Cs2KRbPt2C4 (Cm) by LAK (remark: doubtful: it includes the strain energy of another functional's geometry) → alloy formation enthalpy from the P3m1 parent compounds CsRbPtC2 and CsKPtC2 -0.084 meV per atom